Within hybrid DFT (HSE06), the hydrogen interstitial adjacent to an oxygen vacancy (H(i)–V(O)) in sinoite (disilicon dinitride oxide) (remark: v_O–H_i(+3) is lower with its parts further apart) is found to have a net spin magnetic moment ms at defect charge +3 of 0 μ_B.